First-principles data

Within r2SCAN+U, Fe₂(SeO₃)₃ (space group P6₃/m) (at 300 kelvin) is found to have a force from third-order IFCs as % of that from second-order IFCs at classical thermal displacements of 16, a 4ph percentage of the scattering rate of heat-carrying modes of 12 and an off-diagonal contribution to lattice thermal conductivity in percent of 11.
hexagonal MnInO₃ (space group P6₃cm) (at 300 kelvin) was studied in r2SCAN+U, where its force from third-order IFCs as % of that from second-order IFCs at classical thermal displacements equals 16, its 4ph percentage of the scattering rate of heat-carrying modes equals 9 and its off-diagonal contribution to lattice thermal conductivity in percent equals 12.
CuAu-ordered InAlAs2 (space group P-4m2) (at 300 K) was studied in r2SCAN+rVV10, where its force from third-order IFCs as % of that from second-order IFCs at classical thermal displacements equals 17, its 4ph percentage of the scattering rate of heat-carrying modes equals 14 and its off-diagonal contribution to lattice thermal conductivity in percent equals 0.00.
Within DFT-r2SCAN, BaCu2(AsO4)2 (space group P21/c) (at 300 K) is found to have a force from third-order IFCs as % of that from second-order IFCs at classical thermal displacements of 17, a 4ph percentage of the scattering rate of heat-carrying modes of 19 and an off-diagonal contribution to lattice thermal conductivity in percent of 27.